A C atom (in C4H12N2Si; bonded to 3 H and N; one of 3 alike) of the adsorbed product of the step O-SiH(NMe2)2* + H → O-SiH(NMe2)(NMeCH2)* + H2 (earlier: SiH(NMe2)3 binds at O-H and loses NMe2 as HNMe2) on α-cristobalite SiO$_2$(101) with 4.9 Q³ silanols/nm² (adsorbate coverage of 0.61 per nm²) was studied in HSE06 ΔSCF on r2SCAN+rVV10 geometries (remark: not checked against measurements; the product may have lower forms), where its C 1s core-level shift (CLS) referenced to C with 3 H and one N as bonded neighbors in the free tris(dimethylamino)silane (3DMAS) molecule equals 0.16 eV.
the gas-phase dissociative ionization e⁻ + ReOF4 → ReF4⁺ + O + 2 e⁻ was studied in r2SCAN-D4//ωB97X-D3(BJ) (remark: not checked against measurements), where its thermodynamic threshold (T = 0 K) equals 16.17 eV.
the gas-phase dissociation TaF4(OiPr) → TaF4 + OiPr was studied in ωB97M-V//ωB97X-D3(BJ) (remark: not checked against measurements), where its BDE at 0 K equals 4.69 eV.
Within PBE0-D3(BJ)//ωB97X-D3(BJ), the gas-phase dissociative electron attachment e⁻ + GeH(SiH3) → GeH⁻ + SiH3 (remark: not checked against measurements) is found to have a thermodynamic threshold (T = 0 K) of 1.19 eV.
molybdenum-doped monoclinic ZrO$_2$, S.G. P21/c, cation-site fractions 12.5% Mo and 6.25% compensating vacancies (cell and ions relaxed to zero stress, single Zr$_{26}$Mo$_4$O$_{64}$ SQS cell) was studied in PBEsol (remark: not checked against measurements), where its energy above the polar orthorhombic phase (Pca2_1) equals -49.2 meV per formula unit.
Within HSE06 on r2SCAN geometries, Ge (Fd-3m) with Bi on 3.12% of the Ge sites (1.4×10²¹ cm⁻³) (periodic array of neutral dopants, at the undoped r2SCAN lattice, no spin-orbit coupling, conduction band edge taken at L) (remark: this method missed its lab check; the sampled k-points may miss some valleys) is found to have a m*$_e$,opt of 0.200 m_e and an unscreened free-carrier plasma energy of 3.07 eV.
Within r2SCAN+rVV10//rev-vdW-DF2, the reaction of adsorbed cyclo[CH(O)CH$_2$CH$_2$CHCHCH] with adsorbed O to adsorbed cyclo[CCH(O)CH$_2$CH$_2$CHCH] and OH on Ru(10$\bar{1}$1) (remark: the same calculation in rev-vdW-DF2 missed its lab check) is found to have an activation energy relative to the separately adsorbed reactants of 1.34 eV.
A Ga atom (neighbours O at 1.85, 1.90, 1.97 and 2.02 Å; H at 1.72 Å; nearest metal Ga at 2.88 Å; 1.72 Å from the defect) at interstitial H (charge -1; as H on metal; nearest metals Ga at 1.7 Å, In at 2.0 Å, In at 2.7 Å, Ga at 3.1 Å and Ga at 3.1 Å) in amorphous InGaZnO$_4$ cooled from the melt at 270 K/ps was studied in LAK ΔSCF on r2SCAN geometries (remark: not checked against measurements; a learned potential made the glass; usually not the lowest form at this charge; without the cell's charged background, about 0.2 eV higher per unit of positive charge), where its Ga 2p core-level shift (CLS) from the mean Ga binding energy in the pristine film equals 0.18 eV.
Within r2SCAN, interstitial Rh in wurtzite GaN (P63mc) (net spin 1 μB at charge +2 and 2 μB at charge +1) (remark: this method missed its lab check) is found to have a (2+/+) defect level above the top of the valence band of 0.97 eV and a (2+/+) defect level below the bottom of the conduction band of 1.39 eV.
gaseous Sn(O)Me⁺ (singlet, rearranged, cation of: methyloxotin) was studied in ωB97X-D3(BJ), where its r(Sn-O) equals 1.856 Å and its r(Sn-C) equals 3.289 Å.
Within LDA, wurtzite Al$_{0.75}$Sc$_{0.25}$N:Ti with 12.5% cation-site substitution and 4.17% of cation sites vacant for charge compensation (fully relaxed, single Al$_{28}$Sc$_{12}$Ti$_6$N$_{48}$ SQS, single domain) (remark: not checked against measurements) is found to have an elastic constant C$_{11}$ of 296 GPa, an elastic constant C$_{12}$ of 176 GPa, an elastic constant C$_{13}$ of 147 GPa, an elastic constant C$_{33}$ of 108 GPa and an elastic constant C$_{44}$ of 124 GPa.
Within RPBE//rev-vdW-DF2, the formation of Mo(NH$_2$)(HF)F* from Mo(NH$_3$)F$_2$* on the Mo/N-terminated (001) surface of β-Mo$_2$N (remark: this method puts whole depositions too far uphill) is found to have a ΔE$_r$ (each adsorbed species calculated separately) of 0.94 eV.
Within collision-limit rate theory on PW6B95-D3(BJ)//ωB97X-D3(BJ), the homogeneous gas-phase protolytic reaction between ScCl₃ and H₂O₂ producing Sc(OOH)Cl₂ and HCl (remark: the same calculation in ωB97M-V missed its lab check on rates; no saddle was found, and the real rate may be far lower) is found to have an upper-bound log₁₀[k$_∞$(100 °C)/(cm³ molec⁻¹ s⁻¹)] of -9.4, an upper-bound log₁₀[k$_∞$(200 °C)/(cm³ molec⁻¹ s⁻¹)] of -9.4, an upper-bound log₁₀[k$_∞$(300 °C)/(cm³ molec⁻¹ s⁻¹)] of -9.3 and an upper-bound log₁₀[k$_∞$(400 °C)/(cm³ molec⁻¹ s⁻¹)] of -9.3.
Within r2SCAN+rVV10, the reaction O-H* + MgCp2 → O-Mg(C5H5)* + CpH (first ligand exchange) on Si(100)-(2×1), with one OH and one H on each dimer, and every OH on the same side of the row (1.18 nm² cell) (remark: this method missed its lab check on barriers; a higher saddle may lie on the way) is found to have an energy barrier relative to the adsorbed reactants of 0.24 eV, a barrier height measured from the separated reactants of -0.50 eV, a reverse activation barrier E$_a$,r with respect to the adsorbed products of 0.42 eV and an overall barrier height including desorption, max(E$_j$ − E$_i$) over all states i and later states j of 0.24 eV.
Within CCSD(T)//ωB97X-D3(BJ), the gas-phase ion-pair formation e⁻ + MgEtCl → MgCl⁻ + C2H5⁺ + e⁻ (remark: not checked against measurements) is found to have a thermodynamic threshold (T = 0 K) of 8.95 eV.
the Al$_3$Ta(110) slab with one C atom substituted at the Ta site 1.3 Å below its Al-terminated surface (carbon relaxes away from the ideal site) was studied in rev-vdW-DF2, where its Δz of C from the topmost clean-surface atoms (positive outward) equals -2.42 Å, its Δr(C) relative to the lattice site equals 1.77 Å, its closest carbon–aluminum contact distance equals 2.00 Å, its closest carbon–tantalum contact distance equals 2.12 Å, its atoms-in-molecules (AIM) charge of carbon equals -2.62 e and its largest shift in a host atom's position equals 0.34 Å.